DFT results

- AgHf₃ in P4/mmm: DFT-HSE06 C33 154.5 GPa, C44 68.81 GPa, VRH Poisson's ratio 0.276, speed of sound (longitudinal, polycrystalline) 3.814 km/s, isotropic aggregate V_S 2.122 km/s, Θ_D (elastic) 253.9 K
- Cd₂MgS₃ in P3̄m1: DFT-r2SCAN C33 139.5 GPa, C44 41.32 GPa, VRH Poisson's ratio 0.278, speed of sound (longitudinal, polycrystalline) 5.310 km/s, isotropic aggregate V_S 2.943 km/s, Θ_D (elastic) 362.8 K
- In₂YCsCl₆ in R3: DFT-PBEsol C33 12.85 GPa, C44 4.76 GPa, VRH Poisson's ratio 0.431, speed of sound (longitudinal, polycrystalline) 2.287 km/s, isotropic aggregate V_S 0.797 km/s, Θ_D (elastic) 82.55 K
- PtAl4Si in P4/mmm: HSE12s C33 166.7 GPa, C44 92.21 GPa, VRH Poisson's ratio 0.269, speed of sound (longitudinal, polycrystalline) 6.106 km/s, isotropic aggregate V_S 3.431 km/s, Θ_D (elastic) 439.3 K